DFT results

| compound | system | theory | remark | isotropic Ge-73 hyperfine coupling of the atom with the most spin (charge state 0) [MHz] |
|---|---|---|---|---|
| a regular Ge-Ge bond with added F near the interface of nitrided GeO2 on Ge(001) | 1.1 Å into the Ge from interface 2 | DFT-HSE06 | one site in one model; this method missed its lab check | -419.7 |